Calculated properties

compound & symmetry & theory & remark & maximum zone-center phonon frequency (no LO-TO splitting) [1/cm] \\
\hline
Mg2HfTiIr2Zn2 & P-4m2, #115 & SevenNet-0 (machine-learned potential) & without LO-TO splitting & 268 \\
Nb10Si7 & P-31m & PET-OMat-S (machine-learned potential) & without LO-TO splitting & 419 \\
Sc4PtPd2Zn & R-3m, #166 & MACE-MPA-0 (machine-learned potential) & without LO-TO splitting & 198 \\
SrFe2HfO6 & P-6m2, #187 & PET-OMat-S (machine-learned potential) & without LO-TO splitting & 678 \\
Sr3Sc4O9 & R3, #146 & MACE-MPA-0 (machine-learned potential) & without LO-TO splitting & 692 \\
CsRbWO4 & I-4, #82 & DFT-PBEsol & without LO-TO splitting & 916 \\
BaCuSF & P4/nmm & DFT-PBEsol & without LO-TO splitting & 298 \\
CeIrAl4Ga2 & P4/mmm, #123 & PET-OMat-S (machine-learned potential) & without LO-TO splitting & 338 \\
HfRuBr6 & P-31m, #162 & DFT (LDA) & without LO-TO splitting & 264 \\
MgPt6Ga & P4/mmm & MACE-MPA-0 (machine-learned potential) & without LO-TO splitting & 264 \\
Fe2CoPdNi4 & P4/mmm, #123 & DFT (LDA) & without LO-TO splitting & 282 \\
SrV2O4 & Cmcm, #63 & DFT-PBEsol & without LO-TO splitting & 571 \\